Simulation summary

Formula	System	Functional	Remark	Core-level C 1s binding-energy shift (relative to C bonded to H, O and C in gaseous butanal) [eV]
α-cristobalite SiO₂(101) surface with 4.9 single silanol groups per nm²	C atom (in a molecule with no bond to the surface; bonded to H, O and C) of intact adsorbed butanal, coverage 0.61 per nm²	PBEsol ΔSCF on r²SCAN+rVV10 geometries	not checked against measurements; at best metastable, as a reacted form is lower; less sure, as electrons probably drifted into a level that the hole pulls down	0.25